Ir(C2H4)2Cp adsorbed on Ir(211) precovered with 5.5 H per nm², 1.82 nm² cell / rev-vdW-DF2 / shortest Ir-Ir bond length at the adsorbate/surface interface: 2.63 Å / shortest C–Ir bond length between adsorbate and surface: 2.07 Å / largest Ir-C bond length inside the adsorbate: 2.17 Å / longest C-C bond length in the adsorbate: 1.53 Å